Simulation summary

With rev-vdW-DF2//r²SCAN+rVV10, we obtain for triisobutylaluminium adsorbed on bare Mo(110) slab (surface cell area 1.54 nm²) (remark: this method missed its lab check on desorption) a non-dissociative adsorption energy (negative if bound) of -2.59 eV.
With ωB97M-V//r²SCAN+rVV10, we obtain for tetrakis(tert-butoxo)hafnium adsorbed on a full inhibitor layer of bis(dimethylamino)dimethylsilane (bound by SiMe2(NMe2)2 + H* → SiC4H12N* + C2H7N; 2.1 per nm²), less one molecule per cell, on a-SiO2 (4.1 OH/nm²) (surface cell area 1.45 nm²) (remark: not checked against measurements; crowded by its periodic images; one patch of a glass that a learned potential made; the reference layer relaxed to a lower form; the slab has a lower form) a non-dissociative adsorption energy (negative if bound) of -1.25 eV.
Calculations on tetrakis(dimethylamido)hafnium adsorbed on a full inhibitor layer of pyrrole (bound by pyrrole → C4H4N* + ½ H2; 4.7 per nm²) on bare W(110) (1.48 nm² cell) with rev-vdW-DF2//r²SCAN+rVV10 (remark: not checked against measurements) yield a non-dissociative adsorption energy (negative if bound) of -0.91 eV.
With ωB97M-V//r²SCAN+rVV10, we obtain for HfCl4 adsorbed on a full inhibitor layer of butanal (bound by butanal + H* → C4H9O*; 3.0 per nm²), less one molecule per cell, on hydroxylated m-ZrO2(-111) with 4.5 bridging OH/nm² (surface cell area 1.33 nm²) (remark: not checked against measurements; includes a rearrangement of the surface) a non-dissociative adsorption energy (negative if bound) of -3.28 eV.
Calculations on MoCl5 adsorbed on a full inhibitor layer of dichlorodimethylsilane (bound by SiMe2Cl2 + H* → SiC2H6Cl* + HCl; 2.6 per nm²) on amorphous Si3N4 with surface densities of 4.3 NH2 and 4.3 NH per nm² (surface cell area 1.16 nm²) with HSE06-D3(BJ)//r²SCAN+rVV10 (remark: not checked against measurements; its electronic state is in doubt; one patch of a glass that a learned potential made; the slab has a lower form) yield a non-dissociative adsorption energy (negative if bound) of -0.58 eV.
With HSE06-D3(BJ)//r²SCAN+rVV10, we obtain for HfCl4 adsorbed on a full inhibitor layer of butanethiol (bound by BuSH + OH* → C4H9S* + H2O; 3.1 per nm²) on a-Ta2O5 (4.7 OH/nm²) (surface cell area 1.27 nm²) (remark: not checked against measurements; one patch of a glass that a learned potential made; the slab has a lower form) a non-dissociative adsorption energy (negative if bound) of -1.67 eV.
Calculations on tricarbonyl(2,3-dimethylbutadiene)ruthenium adsorbed on a full inhibitor layer of acetic acid (bound by AcOH → C2H3O2* + ½ H2; 7.6 per nm²) on bare Ru(0001) slab (surface cell area 1.57 nm²) with optB88-vdW//r²SCAN+rVV10 (remark: not checked against measurements) yield a non-dissociative adsorption energy (negative if bound) of -0.57 eV.
Calculations on pyrrole adsorbed on clean (100)-oriented TiN surface (surface cell area 1.16 nm²) with r²SCAN+rVV10 (remark: not checked against measurements) yield a non-dissociative adsorption energy (negative if bound) of -0.80 eV.